DFT results

HSE06 predicts that Al<sub>4</sub>PSb<sub>3</sub> [Amm2] has a calculated lowest direct bandgap of 0.983 eV.
LDA gives Ag3In [I4/mmm] (at 6 GPa) an electronic density of states near the Fermi level (within about 0.2 eV) of 0.282 states/eV per atom and an average band velocity magnitude at E<sub>F</sub> of 12.75 10⁵ m/s.
PBE predicts that Co<sub>7</sub>Tm<sub>2</sub>B<sub>3</sub> [P6/mmm] has a mean atomic volume of 11.4 Å³ per atom.
WC predicts that VMnAsP [P3m1] has an electronic density of states near the Fermi level (within about 0.2 eV) of 0.713 states/eV per atom, an average band velocity magnitude at E<sub>F</sub> of 2.266 10⁵ m/s, a spin polarization near E<sub>F</sub> of -0.27 % and a maximum atom-resolved spin moment of 1.746 μ_B.
PBEsol predicts that TaTi [Cmmm] has an electronic density of states at the Fermi level N(E<sub>F</sub>) of 1.786 states/eV per atom and an average band velocity magnitude at E<sub>F</sub> of 3.562 10⁵ m/s.
TPSS predicts that NiPtFeMn [Pmmm] (+3% uniaxial deformation along [100], cell otherwise fixed) has an electronic density of states near the Fermi level (within about 0.2 eV) of 1.034 states/eV per atom, a spin polarization near E<sub>F</sub> of -51.44 % and a maximum atom-resolved spin moment of 3.449 μ_B.
PBEsol predicts that WSTe [P-6m2] (remark: doubtful: it includes the strain energy of another functional's geometry) has a ΔH<sub>f</sub> of -0.38 eV/atom.
PBEsol predicts that Ti<sub>3</sub>ZrO<sub>8</sub> [C222] has a mean atomic volume of 12.1 Å³ per atom.
PBEsol predicts that HfTiCrN<sub>3</sub> [I4mm] has a mean atomic volume of 10.0 Å³ per atom.
PBE gives Au3Cu2Ag3 [P-4m2] (-1.5% biaxial strain in the (001) plane) a strain energy of 2.823 meV per atom and an average in-plane stress (tensile positive) of -1.887 GPa.
r2SCAN gives Si<sub>8</sub>GeCSn<sub>6</sub> [Cm] (+2.4% strain applied along the [001] axis) an electronic density of states near the Fermi level (within about 0.4 eV) of 0.178 states/eV per atom.
PET-OMAD-S (machine-learned potential) predicts that K<sub>3</sub>Sb<sub>2</sub>Cl<sub>9</sub> [P321] has a mean atomic volume of 32.2 Å³ per atom.
PBE+D3(BJ) gives Re<sub>2</sub>S<sub>2</sub>SeTe [P3m1] a crystal density of 9.218 g/cm^3, a nearest-neighbor distance averaged over all atoms of 2.487 Å, an a of 3.268 Å, a lattice parameter c of 12.53 Å and a mean bond length between the Re site and its 6 nearest neighbours of 2.511 Å.
PBEsol gives NbTaP<sub>2</sub> [Pc] an a of 4.688 Å, a unit-cell parameter b of 4.688 Å, a lattice parameter c of 6.111 Å, a crystal density of 8.990 g/cm^3, a nearest-neighbor distance averaged over all atoms of 2.513 Å and a cell angle beta (conventional cell) of 112.6 degrees.
PBE0 gives GeSi<sub>5</sub>N<sub>8</sub> [Pm] (biaxially strained by -3.6% in the (100) plane) a calculated VBM–CBM gap of 6.40 eV.
In experiments on BiSCl (Pnma), the band gap is 1.89 eV (SbSI type). HSE06@PBE gives demicheleite-(Cl) (bismuth sulfochloride) [Pnma] a calculated lowest direct bandgap of 2.518 eV.
PBE predicts that MoW [Cmmm] (+1.6% strain applied along the [001] axis) (remark: without LO-TO splitting) has a highest phonon wavenumber at q = 0 (without LO–TO splitting) of 233 cm^-1.
In experiments on HgTe (F-43m), the Debye temperature is 144 K (sphalerite, 0 K). MACE-MPA-0 (machine-learned potential) predicts that zinc blende mercury telluride has a Debye temperature from elastic constants of 140.8 K.
GLLB-SC predicts that TiZr<sub>2</sub>HfO<sub>8</sub> [Pm] (biaxially strained by -2.25% in the (100) plane) (remark: doubtful) has an orientationally averaged effective hole mass (harmonic average) of 1.424 m_0.
SevenNet-l3i5 (machine-learned potential) gives Au<sub>5</sub>Ag<sub>3</sub> [I4/mmm] a bulk modulus B of 120 GPa.
PBEsol gives Zn2GeSiN4 [Pc] an effective mass of electrons of 0.26 m_0.
PBEsol gives Ti<sub>2</sub>Si<sub>3</sub>C<sub>5</sub> [P3m1] (under an applied pressure of 5 GPa) (remark: doubtful) a static dielectric constant of 18.0.
PBE+D3(BJ) gives K2ZnSiH8 [P3m1] (on the lattice of Ag2ZnSiH8) a calculated VBM–CBM gap of 0.22 eV.
rVV10 predicts that PdSeS [Pca2<sub>1</sub>] has a ΔH<sub>f</sub> of -0.30 eV/atom.